* Ga4Se3S [Cm], +2.25% shear strain between [010] and [100]: SCAN orientationally averaged effective hole mass (harmonic average) 0.347 m₀
* rhombohedral Bi3SbS2Te4 [R3m, no. 160]: HSE06+D3 calculated minimum direct band gap 1.049 eV
* WSeTe, two-dimensional (2D) nanosheet: r²SCAN (remark: doubtful) electron affinity (EA) 3.33 eV
* zircon-type ScVO4, +3% biaxial strain in the (110) plane: r²SCAN ΔE vs. the undeformed cell 13.71 meV/atom, direction-averaged in-plane stress σ_ip (positive for tension) 6.204 GPa
* rhombohedral La2PtNi3 [R-3m, no. 166]: HISS electronic density of states near the Fermi level (within about 0.2 eV) 0.365 states/eV per atom, Voigt–Reuss–Hill shear modulus 33.36 GPa, Young's modulus (Voigt–Reuss–Hill average) 91.54 GPa, elastic stiffness constant C11 170.3 GPa, elastic stiffness constant C12 95.59 GPa, elastic stiffness constant C13 94.94 GPa
* rhombohedral AlCuF6 [R-3, no. 148]: WC (remark: doubtful: it includes the strain energy of another functional's geometry) ΔH_f -2.33 eV atom⁻¹
* orthorhombic AuAsS [Pca2_1, no. 29]: MS-PBEl (remark: doubtful: it includes the strain energy of another functional's geometry) ΔH_f -0.07 eV atom⁻¹
* hexagonal MoAu5 [P-62m, no. 189], +2% biaxial strain in the (0001) plane: GGA-PBEsol magnetization M 0.11 μB per atom
* tetragonal PtTi4Al5 [P4/m, no. 83], +1.2% uniaxial strain along [001]: SevenNet-l3i5 (machine-learned potential) (remark: doubtful: it relaxed to a cell whose proportions differ from the given one's by over 8%) ΔE vs. the undeformed cell 0.678 meV/atom, uniaxial stress (tension positive) 1.121 GPa
* La3Ag2NiSn3 [P-62m]: GGA-PBEsol calculated bandgap energy 0.00 eV
* monoclinic Mg2HgSe2Te [Cm, no. 8]: GGA-PBEsol ΔH_f -0.76 eV atom⁻¹
* HfTiMoS6 [R3]: PBEsol+DMFT largest persistent d-electron local moment in the paramagnet 1.213 μ_B, maximum equal-time d-shell moment 2.078 μ_B
* H4CoNBr3 [P63]: GGA-PBEsol volume per atom 15.7 Å3/atom
* tetragonal La4Sc2O [I4/mmm, no. 139]: r²SCAN volume per atom 31.0 Å3/atom
* VCu3 [Pm-3m]: r²SCAN+rVV10 ΔH_f 0.18 eV atom⁻¹
* tetragonal MnBeZn2S4 [I-42m, no. 121]: GGA-PBEsol strong optical absorption onset E_onset at 10 μm⁻¹ 3.152 eV, optical reflectance for 589 nm light 22.67 %, real refractive index (589 nm) 2.818, extinction coefficient at 589 nm 0.030, real refractive index (193 nm) 2.544, extinction coefficient at 193 nm 1.761
* cubic Cr7Ge [Pm-3, no. 200], +2% biaxial strain in the (111) plane: LDA (VWN) electronic density of states near the Fermi level (within about 0.2 eV) 0.974 states/eV per atom
* monoclinic InNbP2O8 [C2/m, no. 12]: r²SCAN (remark: doubtful: two programs disagree under PBEsol) orientationally averaged effective hole mass (harmonic average) 3.334 m₀
* rhombohedral Y3AlO6 [R-3, no. 148], at 9 GPa: mBJ calculated minimum direct band gap 6.288 eV
* In5P2Bi2Sb [C2], +0.75% biaxial strain in the (001) plane: r²SCAN cell parameter a 14.27 Å, unit-cell edge length b 6.425 Å, lattice constant c 10.04 Å, crystal density 6.022 g cm⁻³, mean nearest-neighbor separation 2.674 Å, minimum distance from Sb to its nearest neighbors 2.834 Å
* orthorhombic MgZnLa2Al2 [Immm, no. 71]: HSE Debye temperature from elastic constants 298.5 K
* orthorhombic CaV2O4 [Cmcm, no. 63]: r²SCAN (remark: not the ground state; doubtful: the cells may be in different spin or electronic states, so their differences needn't come from the stated change) Voigt–Reuss–Hill shear modulus 121.5 GPa, Young's modulus (Voigt–Reuss–Hill average) 307.1 GPa
* tetragonal Cs2CuBiCl6 [I4/mmm, no. 139], on the lattice of Cs2CuAuCl6: GAM calculated bandgap energy 1.29 eV
* tetragonal Ba2TiNbO6 [P4/mmm, no. 123], +3.38% shear strain between [100] and [001]: MACE-MPA-0 (machine-learned potential) ΔE vs. the undeformed cell 4.195 meV/atom, shear stress σ_s 2.892 GPa
* tetragonal Ta2RuCo [P4/mmm, no. 123], at 8 GPa: GGA-PBEsol magnetization M 0.00 μB per atom
* YMnC [P42/mmc]: PBEsol+SOC (remark: not the ground state) magnetization M 0.79 μB per atom
* orthorhombic Cr2Ru3Rh3Zn4 [Pmmm, no. 47]: r²SCAN (remark: doubtful: it includes the strain energy of another functional's geometry) ΔH_f -0.12 eV atom⁻¹
* Mg4PtCu3 [P4/mmm]: SevenNet-0 (machine-learned potential) lowest optical-branch frequency at the BZ center (negative for an imaginary mode) 49.61 cm-1
* cubic Ni7Cd [Fm-3m, no. 225], on the lattice of Ni7Zn: r²SCAN (remark: doubtful) magnetization M 0.51 μB per atom
* tetragonal Ti2TaVN2 [P4mm, no. 99], -1% biaxial strain in the (100) plane: PBEsol+DMFT largest persistent d-electron local moment in the paramagnet 0.214 μ_B, maximum equal-time d-shell moment 1.824 μ_B, quasiparticle mass enhancement 1.206
* tetragonal ZrTiFe2Ir2Ga2 [P-4m2, no. 115]: HSE12 calculated minimum direct band gap 1.798 eV
* Ti2CoAl4 [Cm]: HSE electronic density of states near the Fermi level (within about 0.2 eV) 0.435 states/eV per atom